Crystal	Symmetry	System	Method	Result
BaSrMgTe₃	Cmcm	on the lattice of BaCaMgTe3	PBEsol	lowest optical phonon at the zone centre (negative if imaginary) 18.45 cm⁻¹; mean electronic relative permittivity 6.980; long-wavelength refractive index (mean over directions) 2.642
CaLaPdGa	F4̄3m	-	HSEsol	lowest optical phonon at the zone centre (negative if imaginary) 47.36 cm⁻¹
ordered Sn₀.₅Ge₀.₅	P3m1	at 3 GPa	PET-OMat-S (machine-learned potential)	lowest optical phonon at the zone centre (negative if imaginary) 29.90 cm⁻¹
ZrHfPt	P4/nmm	-	PET-OMat-S (machine-learned potential)	lowest optical phonon at the zone centre (negative if imaginary) 66.54 cm⁻¹
TaTe₄	P4/mcc	+1.12% shear strain between [110] and [001]	r²SCAN	lowest optical phonon at the zone centre (negative if imaginary) 47.38 cm⁻¹
PbFCl-type LaSeF	P4/nmm	-	PBEsol	lowest optical phonon at the zone centre (negative if imaginary) 80.93 cm⁻¹
HgZn₄SeTe₄	R3m	-	r²SCAN	lowest optical phonon at the zone centre (negative if imaginary) 20.06 cm⁻¹; lattice thermal conductivity across the c axis at 300 K 2.358 W/(m K)
LaScSe3	Pnma	-	PBEsol	lowest optical phonon at the zone centre (negative if imaginary) 41.05 cm⁻¹